crystal; method; remark; formation energy (gas-phase references: CH4, H2O, H2) [eV]
CHCH2OH/Ru(0001); rev-vdW-DF2; this method missed its lab check; 1.54